Computed values

[HSE] tetragonal Ti4Ru5Si (P4/mmm), neutral Ti antisite on the Ru site (Ti_{Ru}) (site 1 of 3), 40 atoms/cell: D(E) averaged from about 0.4 eV below to about 0.4 eV above EF = 0.268 states/eV per atom
[r2SCAN+D3(BJ)] trigonal TiSnPt2Se8 (P3m1): unit-cell edge length a = 3.712 Å, lattice constant c = 22.78 Å
[PBEsol+DMFT] cubic Ni3AuO (Pm-3m), neutral Au vacancy defect (Vac_{Au}), 35 atoms/cell: maximum long-time d-shell magnetic moment in the paramagnetic phase = 0.374 μB, instantaneous d-shell moment (maximum over sites) = 1.044 μB
[HSE] BaCa3Se4 (P4/mmm), (110) surface, 6.1 Å film: nearest-neighbor distance averaged over all atoms = 2.940 Å, height difference between the highest and lowest nuclei in the film = 3.441 Å, minimum interatomic distance = 2.880 Å